DFT results

r2SCAN predicts that tetragonal B1 Ir2 Ni1 Sc1 (No. 123) has a Ni quadrupolar coupling magnitude of 15.8 MHz, a highest Ni NQR frequency of 7.89 MHz, a principal EFG component Vzz at the B site of 0.40 ×10²¹ V/m², a ηQ(B) of 0.00, a B quadrupolar coupling magnitude of 0.394 MHz and a highest B NQR frequency of 0.197 MHz.

r2SCAN predicts that cubic Ag1 Ir1 Y2 (No. 225) has a ħω_p of 4.97 eV, a Fermi-surface rms average of vF of 6.01 ×10⁵ m/s and a bulk resistivity × electron mean free path of 12.2 ×10⁻¹⁶ Ω m².

r2SCAN predicts that monoclinic Ag2 Ca5 (No. 15) has a Ca 3d partial density of states at the Fermi level per eV per Ca atom of 0.65 and an Ag 4d partial density of states at the Fermi level per eV per Ag atom of 0.026.

HSE06 gives ErSCl (Pmmn) (remark: 4f levels left out) a calculated lowest direct bandgap of 3.86 eV.

r2SCAN+rVV10 shifted to the HSE06 gap predicts that triclinic Br8 Ce1 Hg2 K1 (No. 2) has a RI at 589 nm (vibration direction 24° from b) of 1.78, a refractive index at 589 nm in a direction 25° from the a axis of 1.82 and a principal index of refraction at λ = 589 nm with vibration direction 8° from c of 1.94.

r2SCAN+rVV10 gives orthorhombic Ag5 Br2 P1 Se4 (No. 38) a mh* along b of 0.66 m₀, a hole effective mass along the c axis of 1.6 m₀ and a hole effective mass along the a axis of 3.2 m₀.

r2SCAN predicts that cubic Ni2 Pd1 S4 (No. 227) has a ħω_p of 3.01 eV, a Fermi-surface rms average of vF of 3.50 ×10⁵ m/s, a bulk resistivity × electron mean free path of 20.3 ×10⁻¹⁶ Ω m² and a current spin polarization of 31 %.

r2SCAN+rVV10 gives orthorhombic Ag1 In1 La2 Te5 (No. 36) an energy above the convex hull of 49 meV per atom, a cohesive energy of 4.12 eV atom⁻¹, a crystal density of 6.76 g/cc and a formation energy E_f calculated with spin–orbit coupling (SOC) of -1.139 eV atom⁻¹.

r2SCAN predicts that rhombohedral ordered NiGa0.25Al0.75 (No. 146) has an Al quadrupolar coupling magnitude of 7.25 MHz and a highest Al NQR frequency of 2.17 MHz.

r2SCAN gives RbC8 (Fddd) a light transmittance τv of a 10 nm layer of 95 %, a width of the photon-energy range with hyperbolic dispersion of 0.91 eV and an avg. Im ε_inter for λ from 800 to 2500 nm of 4.9.

Measurements on AlSb (F-43m) find a cohesive energy of 160 kcal/mol. Measurements on AlSb (sphalerite, F-43m) find a density of 4.218 g/cm³. Measurements on AlSb (zincblende, F-43m) find a formation enthalpy of -50.2 kJ/mol (300 K). r2SCAN+rVV10 gives wurtzite aluminum antimonide an energy above the convex hull of 8 meV per atom, a cohesive energy of 3.50 eV atom⁻¹, a crystal density of 4.23 g/cc and a formation energy E_f calculated with spin–orbit coupling (SOC) of -0.228 eV atom⁻¹.

r2SCAN gives YScZr2As4 (P2/m) an E_f of -1.49 eV atom⁻¹.

r2SCAN predicts that orthorhombic Li4 P3 (No. 62) has a density of states at the Fermi energy of 0.093 per eV per atom.

r2SCAN+rVV10 gives monoclinic Ag1 N2 Sr8 (No. 12) an average QTAIM atomic volume of Sr of 45.0 Å³, an average QTAIM atomic volume of Ag of 60.2 Å³ and an average QTAIM atomic volume of N of 29.7 Å³.

r2SCAN gives tetragonal Al1 Au1 Sr1 Zn2 (No. 107) a modulus of rigidity (G) of 21.8 GPa, a Young modulus of 59.0 GPa, a Poisson ratio of 0.35, a crystal density of 6.98 g/cc, a bulk modulus of elasticity of 65.6 GPa and a universal elastic anisotropy index of 1.1.

r2SCAN predicts that rhombohedral Ca3 Mg1 Sc3 Se8 (No. 166) has a bare intraband plasma frequency ħω_p of 2.29 eV, a minimum unscreened plasma energy over polarizations of 2.12 eV, a lowest plasmon energy of 0.87 eV, a spectral width of the transmission window above the plasmon of 0.05 eV, a solar absorptance of an opaque sample of 78 % and a light transmittance τv of a 10 nm layer of 85 %.

r2SCAN predicts that orthorhombic Cu1 Ga1 Mg2 (No. 63) has a volume per atom of 17.2 Å3/atom.

r2SCAN predicts that orthorhombic Lu2 O5 Ti1 (No. 62) has an energy above the convex hull of 15 meV per atom, a cohesive energy of 7.13 eV atom⁻¹ and a crystal density of 8.08 g/cc.

r2SCAN+rVV10 predicts that hexagonal Cu1 Ge1 Nd3 Se7 (No. 173) has a mean net atomic charge of Nd from Bader analysis of 1.88 e, a mean net atomic charge of Cu from Bader analysis of 0.28 e, a mean net atomic charge of Ge from Bader analysis of 1.04 e and a mean net atomic charge of Se from Bader analysis of -1.00 e.

r2SCAN predicts that rhombohedral Ba1 Ca6 O17 P4 (No. 166) has a principal EFG component Vzz at the Ba site of 13.7 ×10²¹ V/m², a ηQ(Ba) of 0.00, a Ba quadrupolar coupling magnitude of 78.1 MHz, a highest Ba NQR frequency of 39.0 MHz, a principal EFG component Vzz at the Ca site of 2.55 ×10²¹ V/m² and a ηQ(Ca) of 0.69.

r2SCAN+U predicts that trigonal Bi1 F6 Mn1 Rb1 (No. 149) has a VB1–VB2 splitting in the spin channel of the VBM of 0.00 eV and an absolute energy difference between the majority- and minority-spin VBMs of 1.30 eV.

r2SCAN+U predicts that NaCaNpBr6 (P-31c) has a VBM offset between the two spin channels of 1.29 eV and an energy of the other spin channel's band edge above the conduction band minimum of 0.85 eV.

r2SCAN predicts that orthorhombic Au5 Ge2 Sr1 (No. 71) has an average QTAIM atomic volume of Sr of 19.2 Å³, an average QTAIM atomic volume of Au of 22.6 Å³ and an average QTAIM atomic volume of Ge of 16.5 Å³.

r2SCAN predicts that orthorhombic Ga6 In1 Mg5 (No. 71) has a width of the photon-energy range with hyperbolic dispersion of 0.00 eV and an avg. Im ε_inter for λ from 800 to 2500 nm of 48.